1. In7NP6 in I-4m2: PET-OMAD-S (machine-learned potential) volume 23.7 Å³/atom
2. B₂NP in No. 115, ε_biax = +2.4% in the (110) plane, all other strains zero: LDA energy relative to the unstrained cell 17.85 meV/atom, mean in-plane stress, positive in tension 13.63 GPa
3. In₂NAs in No. 115, ε_biax = -2.4% in the (001) plane, all other strains zero: SCAN density of states within about 0.2 eV of the Fermi level 0.173 states/eV per atom, mean Fermi velocity 3.006 10⁵ m/s
4. Al₃BN₄ in No. 215, (110) biaxial strain, ε = -0.5%: r2SCAN+D4 energy relative to the unstrained cell 0.779 meV/atom, mean in-plane stress, positive in tension -2.735 GPa
5. Ca6SeS4 in C2/m: PBEsol formation energy -1.95 eV/atom
6. PdZnAs in F-43m: r2SCAN lattice constant a 5.933 Å, density 7.846 g/cm³, mean distance to the nearest neighbour 2.569 Å, mean distance from Pd to its 8 nearest neighbours 2.569 Å
7. HfZr₂Pt₃Zn₃ in No. 38: PET-OMat-S (machine-learned potential) volume 17.6 Å³/atom
8. CaRuIrAs₂ in No. 119: PET-OMAD-S (machine-learned potential) shear modulus (Hill average) 43.71 GPa, Young's modulus (Hill average) 113.0 GPa, elastic constant C11 203.2 GPa, elastic constant C12 83.32 GPa, elastic constant C13 57.29 GPa, elastic constant C33 91.58 GPa
9. Ca₂PdAuP₂ in No. 187: r2SCAN formation energy -1.08 eV/atom
10. Li₂Ba₂ZrSeS₄ in No. 12: PBEsol bulk modulus 44 GPa
11. Ti₄AlGeN₂ in No. 187: HSE06 (remark: doubtful: it includes the strain energy of another functional's geometry) formation energy -1.27 eV/atom
12. LaIrH₆ in No. 166, (112̄0) biaxial strain, ε = +1.2%: r2SCAN+D3(BJ) (remark: without LO-TO splitting) highest zone-center phonon 2158 cm-1
13. Mg₃CdO₂S₂ in No. 5: LDA (remark: doubtful: it includes the strain energy of another functional's geometry) formation energy -1.87 eV/atom
14. Sr6SbAs2Br3 in C2/m: PBEsol (remark: doubtful) mean electronic relative permittivity 6.308, long-wavelength refractive index (mean over directions) 2.512
15. SrCa₂N₂ in No. 164: HLE17 (remark: doubtful) electron effective mass 0.33 m_e
16. ZrHf2SSe5 in P3m1, -0.5% uniaxial strain along [11-20]: r2SCAN+rVV10 calculated band gap 0.64 eV